[rev-vdW-DF2 with HSE06 band edges] trigonal YOF, Agᵢ center, using elemental reference phases for the atomic chemical potentials (remark: a lower state may be missing; not checked against measurements): formation energy ΔEf with the Fermi level at the center of the bandgap = 4.19 eV, q minimizing the formation energy E_f(q) at EF = Eg/2 above the VBM = 1 e
[r2SCAN+rVV10 with HSE06 band edges] rhombohedral Bi₂Te₃, La_{Bi} center, using elemental reference phases for the atomic chemical potentials (remark: not checked against measurements): formation energy ΔEf with the Fermi level at the center of the bandgap = -3.46 eV, q minimizing the formation energy E_f(q) at EF = Eg/2 above the VBM = 0.00 e
[r2SCAN with HSE06 band edges] InAl3P4 in P-43m, W on Al's site, an ordered alloy, with the pure elements as reservoirs (remark: not checked against measurements): formation energy ΔEf with the Fermi level at the center of the bandgap = 3.40 eV, q minimizing the formation energy E_f(q) at EF = Eg/2 above the VBM = 1 e
[HSE] Al3 As4 In1 in P-43m, Ir_{Al} center, atomically ordered alloy, each species in equilibrium with its pure elemental phase (remark: a hybrid suits this metal reservoir poorly; not checked against measurements): formation energy ΔEf with the Fermi level at the center of the bandgap = 2.73 eV, q minimizing the formation energy E_f(q) at EF = Eg/2 above the VBM = 0.00 e, charge-state +2 formation energy (EF at the VB maximum) = 1.96 eV, charge-state +1 formation energy (EF at the VB maximum) = 2.08 eV, charge-state 0 formation energy (EF at the VB maximum) = 2.73 eV, charge-state -1 formation energy (EF at the VB maximum) = 4.15 eV
[rev-vdW-DF2 with HSE06 band edges] CuAu-ordered GaAlAs2 in P-4m2, Br on As's site, an ordered alloy, with the pure elements as reservoirs (remark: not checked against measurements): formation energy ΔEf with the Fermi level at the center of the bandgap = 1.27 eV, q minimizing the formation energy E_f(q) at EF = Eg/2 above the VBM = 2 e
[HSE] Ca1 F2 in Fm-3m, C_{F} center, using elemental reference phases for the atomic chemical potentials (remark: not checked against measurements): formation energy ΔEf with the Fermi level at the center of the bandgap = 11.12 eV, q minimizing the formation energy E_f(q) at EF = Eg/2 above the VBM = 1 e, charge-state +3 formation energy (EF at the VB maximum) = -1.36 eV, charge-state +2 formation energy (EF at the VB maximum) = 2.30 eV, charge-state +1 formation energy (EF at the VB maximum) = 6.40 eV, charge-state -1 formation energy (EF at the VB maximum) = 18.17 eV
[r2SCAN with HSE06 band edges] MgZn3Se4 in P-43m, W on Zn's site, an ordered alloy, with the pure elements as reservoirs (remark: not checked against measurements): formation energy ΔEf with the Fermi level at the center of the bandgap = 4.06 eV, q minimizing the formation energy E_f(q) at EF = Eg/2 above the VBM = 2 e
[r2SCAN with HSE06 band edges] rhombohedral LaAlO₃, Er_{Al} center, using elemental reference phases for the atomic chemical potentials (remark: the guest's 4f shell is frozen; not checked against measurements): formation energy ΔEf with the Fermi level at the center of the bandgap = 1.77 eV, q minimizing the formation energy E_f(q) at EF = Eg/2 above the VBM = 0.00 e
[HSE] Mg1 Se8 Zn7 in F-43m, Mnᵢ center, atomically ordered alloy, each species in equilibrium with its pure elemental phase (remark: a lower state may be missing; a hybrid suits this metal reservoir poorly; not checked against measurements): formation energy ΔEf with the Fermi level at the center of the bandgap = 0.32 eV, q minimizing the formation energy E_f(q) at EF = Eg/2 above the VBM = 2 e, charge-state +2 formation energy (EF at the VB maximum) = -2.18 eV, charge-state +1 formation energy (EF at the VB maximum) = -0.14 eV
[HSE] Ge4 S3 Se1 in P-1, Cl_{S} center, ordered alloy, site 2i, nearest neighbors Ge ×3, mean distance 2.44 Å, μ set to pure-element values (remark: not checked against measurements): formation energy ΔEf with the Fermi level at the center of the bandgap = 0.16 eV, q minimizing the formation energy E_f(q) at EF = Eg/2 above the VBM = 1 e, charge-state +1 formation energy (EF at the VB maximum) = -0.66 eV, charge-state -1 formation energy (EF at the VB maximum) = 2.04 eV
[rev-vdW-DF2 with HSE06 band edges] zinc-blende CdTe, S_{Te} center, using elemental reference phases for the atomic chemical potentials (remark: not checked against measurements): formation energy ΔEf with the Fermi level at the center of the bandgap = -0.42 eV, q minimizing the formation energy E_f(q) at EF = Eg/2 above the VBM = 0.00 e
[r2SCAN with HSE06 band edges] B-Nb₂O₅ in C2/c, Ir_{Nb} center, using elemental reference phases for the atomic chemical potentials (remark: not checked against measurements): formation energy ΔEf with the Fermi level at the center of the bandgap = 8.19 eV, q minimizing the formation energy E_f(q) at EF = Eg/2 above the VBM = 0.00 e